{"compound": "3C-SiC", "space_group": "F-43m", "system": "Ca on C's site, charge +2, Ca relaxed off the site, no free-carrier scattering, 1e20 defects/cm³", "method": "HSE06 (partly with r²SCAN force constants) + T-matrix and Boltzmann transport", "remark": "the same calculation in r2SCAN missed its lab check on dopants that give free carriers; the defect's scattering is probably a little low; may not be converged in the phonon mesh; from a small supercell, whose images affect the defect strongly", "κ_L (300 K, defect IFC perturbation only) [W/(m K)]": 198}